Computed values

## MoSSe (space group P63mc)
PBE+D3(BJ) results
V/N: 18.4 Å^3/atom

## In3Ga5N8 (space group Pm)
DFT (LDA) results
me*: 0.11 m_0